InAs (F-43m) with Hf on 3.12% of the In sites (5.6×10²⁰ cm⁻³), periodic array of neutral dopants, at the undoped r2SCAN+rVV10 lattice, no spin-orbit coupling | r2SCAN meta-GGA (remark: not checked against measurements; dopant states pin the Fermi level, so the carrier count is an estimate) | mean energy of the minority-spin Hf d level in the conduction band (above the valence band edge): 1.69 eV | bottom of the minority-spin Hf d level in the conduction band (above the valence band edge): 1.59 eV | top of the minority-spin Hf d level in the conduction band (above the valence band edge): 1.80 eV | filling of the minority-spin Hf d level in the conduction band: 0.0 % | share on Hf of the minority-spin Hf d level in the conduction band: 46 %